DFT results

When the reaction SiCl* + H* → HCl* + Si* on Si-terminated TiSi(210) (axes b < c < a) is calculated with RPBE//rev-vdW-DF2 (remark: only an estimate, as no saddle converged), the ΔE‡ from the separately adsorbed reactants is 1.48 eV.
We ran optB88-vdW//rev-vdW-DF2 on MoCl* + H* → Mo* + HCl* on Mo(321) (remark: the same calculation in rev-vdW-DF2 missed its lab check; probably too high; only an estimate, as no saddle converged; the top lies below the separated reactants or products) and found that its ΔE‡ from the separately adsorbed reactants is 2.40 eV.
We ran r2SCAN+rVV10//rev-vdW-DF2 on the reaction cyclo[C(C(CH2)2)CHCHC(CH3)CHCH]* + O* → cyclo[C(C(CH2)2)CCHC(CH3)CHCH]* + OH* on Ru(10-15) (remark: the same calculation in rev-vdW-DF2 missed its lab check) and found that its ΔE‡ from the separately adsorbed reactants is 1.82 eV.
We ran r2SCAN+rVV10//rev-vdW-DF2 on the reaction Ir(acac)(CO)2* + O* → Ir(CH3C(O)CC(CH3)O)(CO)2* + OH* on Ir(211) (acac: acetylacetonate) (remark: the same calculation in rev-vdW-DF2 missed its lab check) and found that its ΔE‡ from the separately adsorbed reactants is 2.29 eV.
We ran optB88-vdW//rev-vdW-DF2 on the reaction WCp2* + O* → W(Cp)* + cyclo[CH(O)CHCHCHCH]* on W(110) (remark: the same calculation in rev-vdW-DF2 missed its lab check; the saddle is only one stage's, and another may be higher; DFT didn't follow the whole path) and found that its ΔE‡ from the separately adsorbed reactants is 2.20 eV.
We ran RPBE//rev-vdW-DF2 on TiBr₄(ads) + AlI₂(ads) → AlBrI₂(ads) + TiBr₃(ads) on Al-terminated γ-TiAl(110) (remark: may include the slab's own magnetism; further bonds break past the saddle) and found that its ΔE‡ from the separately adsorbed reactants is 0.42 eV.
We ran rev-vdW-DF2 on the reaction CH3CH* + O* → CH3C* + OH* on Rh(211) (remark: this method missed its lab check) and found that its ΔE‡ from the separately adsorbed reactants is 1.20 eV.
We ran rev-vdW-DF2 on the reaction Ti(CH3)2Cp2* + H* → Ti(CH3)2(Cp)* + CpH* on Al-terminated Al3Ti(110) (remark: this method missed its lab check; only an estimate, as no saddle converged) and found that its ΔE‡ from the separately adsorbed reactants is 2.02 eV.
When the reaction HfNBr* + H* → HfN* + HBr* on Hf/N-terminated HfN(100) is calculated with RPBE//rev-vdW-DF2 (remark: the program warned about an electronic state; freeing the products takes more than this barrier; only an estimate, as no saddle converged; a reactant or product has no intact minimum), the ΔE‡ from the separately adsorbed reactants is 2.94 eV.
When the reaction SiI* + H* → HI* + Si* on Si-terminated tetragonal MoSi₂(112) is calculated with r2SCAN+rVV10//rev-vdW-DF2 (remark: the same calculation in rev-vdW-DF2 missed its lab check; the surface itself rearranges; only an estimate, as no saddle converged), the ΔE‡ from the separately adsorbed reactants is 1.49 eV.
We ran r2SCAN+rVV10//rev-vdW-DF2 on the surface reaction Ni(TMEDA)Cl₂(ads) + Al(CH₃)₃(ads) → Ni(TMEDA)Cl(ads) + Al(CH₃)₃Cl(ads) on NiAl(110) with Al/Ni termination (tmeda: tetramethylethylenediamine) (remark: the same calculation in rev-vdW-DF2 missed its lab check; close to its periodic image, so may depend on the cell's size; the path may rise further; only an estimate, as no saddle converged; further bonds break past the saddle) and found that its ΔE‡ from the separately adsorbed reactants is 0.28 eV.
When the elementary step Al(CH₃)₃* + RhF₆* → Al(CH₃)₃F* + RhF₅* on Al/Rh-terminated RhAl(110) is calculated with rev-vdW-DF2 (remark: this method missed its lab check; a lower minimum lies just before the saddle; further bonds break past the saddle; the top lies below the separated reactants or products), the ΔE‡ from the separately adsorbed reactants is -1.23 eV.
When the reaction CH₂C(O)CHCO* + O* → CHC(O)CHCO* + OH* on the Co(0001) surface is calculated with optB88-vdW//rev-vdW-DF2 (remark: the same calculation in rev-vdW-DF2 missed its lab check), the ΔE‡ from the separately adsorbed reactants is 1.50 eV.
When the reaction Co(iPr-amd)* + H* → Co* + HiPr-amd* on Co/Si-terminated CoSi(100) (HiPr-amd: N,N'-diisopropylacetamidine, iPr-amd: N,N'-diisopropylacetamidinate) is calculated with RPBE//rev-vdW-DF2 (remark: only an estimate, as no saddle converged), the ΔE‡ from the separately adsorbed reactants is 1.63 eV.
We ran r2SCAN+rVV10//rev-vdW-DF2 on the reaction NiCl2* + SiH3* → NiCl* + SiH3Cl* on Ni/Si-terminated NiSi(111) (remark: the same calculation in rev-vdW-DF2 missed its lab check; a lower minimum lies just before the saddle; further bonds break past the saddle; the top lies below the separated reactants or products) and found that its ΔE‡ from the separately adsorbed reactants is 0.46 eV.
We ran RPBE//rev-vdW-DF2 on the reaction Mo((CH3)3CN)2(N(CH3)2)2* + H* → Mo((CH3)3CN)2(N(CH3)2)* + HN(CH3)2* on Si-terminated Mo3Si(110) (remark: a lower path, on which other bonds change too, may exist) and found that its ΔE‡ from the separately adsorbed reactants is 1.01 eV.